Calculated properties

Calculations on S replacing N (SN) (next to 6 Mo) in TiMo₃N₄ [P6₃/mmc] (substitution level 1/16) with r2SCAN yield a substitution energy of 1.62 eV.

Calculations on Al replacing Si (AlSi) (next to 1 Ir, 7 Nb and 1 Si) in Nb₂IrSi₂ [C2/m] (substitution level 1/12) with PET-OMAD-S (machine-learned potential) yield a substitution energy of 0.86 eV.

Calculations on Bi substituting for Pt in PtS [P42/mmc] (1 in 16) with HSE06 (remark: doubtful: it includes the strain energy of another functional's geometry) yield a substitution energy of 2.36 eV.

With BEEF-vdW, we obtain for Ca replacing Bi (CaBi) (site 2 of 2) in Bi₃Se₄ [R3̄m] (substitution level 1/12) (remark: doubtful: it includes the strain energy of another functional's geometry) a substitution energy of -3.58 eV.

With r²SCAN+rVV10, we obtain for As replacing Te (AsTe) in Cu₂ZnSnSe₃Te [Cm] (substitution level 1/4) (remark: doubtful: it includes the strain energy of another functional's geometry) a substitution energy of 0.54 eV.

With mBEEF, we obtain for Sn replacing Mg (SnMg) in MgSc₃Au₂ [Pmc2₁] (substitution level 1/4) (remark: doubtful: it includes the strain energy of another functional's geometry) a substitution energy of -0.23 eV.

Calculations on Hf replacing Ti (HfTi) in TiBi₄ [C2/c] (substitution level 1/6) with r2SCAN yield a substitution energy of 0.23 eV.

With PBEsol, we obtain for C replacing P (CP) (9-fold site) in TiIrP [P31m] (substitution level 1/9) a substitution energy of 3.10 eV.

Calculations on Mg replacing Au (MgAu) in AcAuAsH [P3m1] (substitution level 1/8) with HSE06 (remark: doubtful: it includes the strain energy of another functional's geometry) yield a substitution energy of 0.07 eV.

With SOGGA, we obtain for Na substituting for Ru in RuO2 [P42/mnm] (1 in 8) a substitution energy of -0.20 eV.

Calculations on Sc replacing Al (ScAl) in triiron aluminide (Fe₃Al) [Fm3̄m] (substitution level 1/8) with MACE-MPA-0 (machine-learned potential) yield a substitution energy of 1.10 eV.

Calculations on Ga replacing Si (GaSi) in YMo₂Si₂C [P4/mmm] (substitution level 1/16) with r2SCAN yield a substitution energy of 0.27 eV.

With PET-OMat-S (machine-learned potential), we obtain for Si replacing Ga (SiGa) in In₂GaAlAs₄ [I4̄2m] (substitution level 1/5) a substitution energy of 0.89 eV.

Calculations on Ni replacing Mn (Ni_Mn) in V₃MnGa₂C₂ [P3m1] (substitution level 1/4) with r²SCAN+rVV10 (remark: doubtful: it includes the strain energy of another functional's geometry) yield a substitution energy of 0.76 eV.

Calculations on Zn replacing Al (ZnAl) (site 3 of 4) in Al₆PAs₅ [Cm] (substitution level 1/18) with PBEsol yield a substitution energy of 1.30 eV.

With r2SCAN, we obtain for As substituting for S in ZnGa2S4 [P-42m] (1 in 16) a substitution energy of 2.03 eV.

Calculations on Sn substituting for As in CaPd2PAs [I4mm] (1 in 9) with PBEsol yield a substitution energy of 0.41 eV.

Calculations on Si replacing Ga (SiGa) in ordered Sc₃In₀.₅Ga₀.₅ [P4/mmm] (substitution level 1/4) with r²SCAN+SOC yield a substitution energy of -0.15 eV.

Calculations on Ga replacing As (GaAs) (4-fold site) in LaCoNiAs₂ [Cmme] (substitution level 1/12) with PET-MAD-S 1.6 (machine-learned potential) yield a substitution energy of 0.89 eV.

With HSE06, we obtain for Al replacing Ge (AlGe) in Sc₂GeTe₄ [C2/m] (substitution level 1/5) (remark: doubtful: it includes the strain energy of another functional's geometry) a substitution energy of -0.13 eV.

With HSE06, we obtain for As replacing Te (AsTe) (site 2 of 5) in ordered Cd₀.₆Hg₀.₄Te [Cm] (substitution level 1/15) (remark: doubtful: it includes the strain energy of another functional's geometry) a substitution energy of 1.72 eV.

Calculations on Si replacing Co (SiCo) in Ta₂Co [I4/mcm] (substitution level 1/8) with LDA (remark: doubtful: it includes the strain energy of another functional's geometry) yield a substitution energy of -0.73 eV.

Calculations on Cr replacing W (CrW) (3-fold site) in Nb₂WAlC₂ [P3m1] (substitution level 1/8) with HSE06 (remark: doubtful: the cells may differ in a second way, such as a distortion that only some of them made, so their differences needn't come from the stated change) yield a substitution energy of 1.03 eV.

With rVV10, we obtain for P substituting for S (site 1 of 2) in CrS2 [R3m] (1 in 32) a substitution energy of 1.47 eV.